DFT results

Calculations on ZnSiAs2 in R3m (at 6 GPa) with HSE (remark: without LO-TO splitting) yield a top optical phonon of 485 cm-1. Calculations on V2Ni2GeSi in P4mm with PBEsol+DMFT yield a largest lasting moment of a d shell in the paramagnet of 0.406 μB, a largest instantaneous moment of a d shell of 1.952 μB and a mass enhancement of the quasiparticles of 1.412. With MACE-MPA-0 (machine-learned potential), we obtain for La2CdSi in Pmmm (remark: doubtful: it relaxed to a cell whose proportions differ from the given one's by over 8%; without LO-TO splitting) a top optical phonon of 187 cm-1. With HSE, we obtain for La3Hg2 in I4/mmm a bulk modulus of 37 GPa.